Computed values

At the r²SCAN molecular dynamics level, one impact of a neutral 6.8 eV Xe atom on clean Pt(111) (snapshot at maximum force on the projectile, 45° off normal, 0 K slab, initial line of flight 1.40 and 1.12 Å from two outermost-layer Pt atoms) (remark: one trajectory, not a mean) shows a force on the projectile of 8.1 eV/Å, a distance from the projectile to the nearest Pt atom of 2.29 Å, a depth of the projectile (below the host's highest atom, negative above it) of -1.78 Å and a kinetic energy of the projectile of 3.43 eV.

At the r2SCAN level, interstitial H (charge 0; as H on metal; nearest metals Zn at 1.8 Å, Zn at 1.9 Å, Ga at 2.5 Å, Zn at 2.8 Å and Ga at 3.2 Å) in amorphous phase of InGaZnO$_{4}$ (3 K/ps quench) (remark: not checked against measurements; a learned potential made the glass; the structure isn't a minimum in HSE06; this form is never the stable one in HSE06) shows a standard deviation of the whole ESR pattern from In, Ga and H hyperfine splittings of 15.7 mT, a standard deviation of the whole ESR pattern from In, Ga and H hyperfine splittings (without the nucleus that adds most) of 7.2 mT and a participation ratio of the spin (as a share of a cell of about 170 atoms) of 0.041.

According to TASK, an O vacancy plus added SH near the interface between amorphous Al$_{2}$O$_{3}$ and the amorphous InGaZnO$_{4}$ beneath it (d$_{int}$ = 0.2 Å (in a-InGaZnO$_{4}$, from interface #1)) (remark: one site in one model; the passivant doesn't stay bonded at the defect; the same calculation in HSE06 missed its lab check) has a transition level above valence band of amorphous InGaZnO4 (+3/+1) of 1.16 eV.

According to PBEsol, indium and niobium co-doped ZrO$_{2}$, monoclinic P21/c polymorph, 3.12% and 3.12% of cation sites respectively (cell and ions relaxed to zero stress, single Zr$_{30}$InNbO$_{64}$ SQS cell) (remark: not checked against measurements) has an energy relative to the polar Pca21 phase of -49.6 meV per formula unit.

At the PBE0-D3(BJ)//ωB97X-D3(BJ) level, the reactant complex of the gas-phase oxygen transfer CuCl + N2O → CuOCl + N2 (singlet state) (remark: not checked against measurements) shows an enthalpy at 298 K relative to the separated reactants of -99.5 kJ/mol.

According to r²SCAN+rVV10, the reaction O-H* + O-SiMe2(NMe2)* → (O)2SiMe2* + HNMe2 (later ligand exchange; following O-H* + SiMe2(NMe2)2 → O-SiMe2(NMe2)* + HNMe2; the grafted Si is bonded to one O of the surface) on amorphous SiO2 with 4.1 OH per nm² (1.45 nm² cell) (remark: not checked against measurements; one patch of a glass that a learned potential made) has a reaction energy (to the separated products) of 0.24 eV, a reaction energy (to the adsorbed products, before desorption) of -0.12 eV and a desorption energy of the gaseous product of 0.37 eV.

At the ωB97M-V/C-PCM//B3LYP-D4 with no outer waters level, the aqueous equilibrium [Fe(H2O)6]³⁺ + Cl⁻ ⇌ [FeCl(H2O)5]²⁺ + H2O (remark: the same calculation in ωB97M-V/SMD missed its lab check) shows a log10 of the binding constant at 25 °C of 16.6.

According to r²SCAN+rVV10, the etch step NF3(g) → F (on 1 Si) + NF2 (near the surface, with no covalent bond to it) (NF3 breaking its N-F bond) on bare CoSi$_{2}$(111) with Si-Co-Si trilayer termination (cell area 1.10 nm²) (remark: the path was followed in a higher electronic state) has a zero-point correction to the reaction energy (from the separated reactants to the product) of -0.03 eV.